DFT results

- the reaction Ir(CH2CHCHCH2)(Cp)* → Ir(CH2CHCHCH2)* + (Cp)* on Ir(111) precovered with 1.9 (Cp) per nm², 1.61 nm² cell: harmonic transition-state theory on RPBE//rev-vdW-DF2 (remark: the layer has a lower arrangement that the search missed; DFT didn't follow the whole path; may be too fast, as any rise to the separated fragments isn't counted; the reactant is unbound in this method, so this means little) lg(k_fwd/s⁻¹) at 200 °C -4.2, lg(k_fwd/s⁻¹) at 300 °C -1.1, lg(k_fwd/s⁻¹) at 400 °C 1.0
- MoF6* → MoF5* + F* on Mo(110) precovered with 14.3 Al/nm², supercell area of 1.12 nm²: harmonic transition-state theory on r2SCAN+rVV10//rev-vdW-DF2 (remark: the same calculation in rev-vdW-DF2 missed its lab check on clean surfaces' barriers; an adsorbed state may be short-lived; the saddle is mainly another motion than the bond's breaking; may be too fast, as any rise to the separated fragments isn't counted) lg(k_fwd/s⁻¹) at 200 °C 5.7, lg(k_fwd/s⁻¹) at 300 °C 6.8, lg(k_fwd/s⁻¹) at 400 °C 7.5
- splitting of Si2H6* into 2 SiH3* on the ruthenium (0001) facet bearing an acetylacetonate (acac) adlayer of 1.9 ligands per nm², 1.59 nm² cell, acac: acetylacetonate: harmonic transition-state theory on r2SCAN+rVV10//rev-vdW-DF2 (remark: the same calculation in rev-vdW-DF2 missed its lab check on clean surfaces' barriers; an adsorbate has partly split; it may split as it lands; the barrier may be too high, as the path starts above the reactants' lowest state; an earlier saddle may be higher) lg(k_fwd/s⁻¹) at 200 °C 2.5, lg(k_fwd/s⁻¹) at 300 °C 4.3, lg(k_fwd/s⁻¹) at 400 °C 5.5
- the reaction CHC(O)CHCO* → CC(O)CHCO* + H* on Rh(100): harmonic transition-state theory on optB88-vdW//rev-vdW-DF2 (remark: the same calculation in rev-vdW-DF2 missed its lab check on barriers) lg(k_fwd/s⁻¹) at 200 °C 7.0, lg(k_fwd/s⁻¹) at 300 °C 8.3, lg(k_fwd/s⁻¹) at 400 °C 9.1, 300 °C reverse rate constant per site at unit coverages, log10(k/s⁻¹) 7.2
- reaction Al(N(CH3)2)3I* → Al(N(CH3)2)2I* + N(CH3)2* on Al/Cu-terminated θ-CuAl2(101): harmonic transition-state theory on RPBE//rev-vdW-DF2 lg(k_fwd/s⁻¹) at 200 °C 11.5, lg(k_fwd/s⁻¹) at 300 °C 11.7, lg(k_fwd/s⁻¹) at 400 °C 11.9, 300 °C reverse rate constant per site at unit coverages, log10(k/s⁻¹) 4.1
- reaction SiH2Cl2* → SiH2Cl* + Cl* on Si-terminated IrSi(011) (axes b < a < c) precovered with 4.4 PF3 per nm², supercell area of 1.57 nm²: harmonic transition-state theory on r2SCAN+rVV10//rev-vdW-DF2 (remark: the same calculation in rev-vdW-DF2 missed its lab check on clean surfaces' barriers) lg(k_fwd/s⁻¹) at 200 °C 4.0, lg(k_fwd/s⁻¹) at 300 °C 5.2, lg(k_fwd/s⁻¹) at 400 °C 6.0, 300 °C reverse rate constant per site at unit coverages, log10(k/s⁻¹) -1.6, log10 γ (reaction probability per gas-phase collision with the surface, no blocking by the layer, 300 °C) -7.8
- conversion of surface-bound SiIN(C(CH3)(NCH(CH3)2))(CH(CH3)2) to surface-bound SiN(C(CH3)(NCH(CH3)2))(CH(CH3)2) plus one iodine adatom on the cobalt/silicon-terminated (110) face of CoSi2: harmonic transition-state theory on RPBE//rev-vdW-DF2 (remark: the barrier may be too low, as DFT didn't follow the whole path) lg(k_fwd/s⁻¹) at 200 °C 9.2, lg(k_fwd/s⁻¹) at 300 °C 9.9, lg(k_fwd/s⁻¹) at 400 °C 10.3, 300 °C reverse rate constant per site at unit coverages, log10(k/s⁻¹) -0.8
- reaction Hf(N(CH3)2)4(NH)* → Hf(HN(CH3)2)(N(CH3)2)3N* on Hf/N-terminated HfN(100): harmonic transition-state theory on rev-vdW-DF2 (remark: this method missed its lab check on barriers) lg(k_fwd/s⁻¹) at 200 °C -3.7, lg(k_fwd/s⁻¹) at 300 °C -1.0, lg(k_fwd/s⁻¹) at 400 °C 0.9, log10(k_rev/s⁻¹) at 300 °C 6.1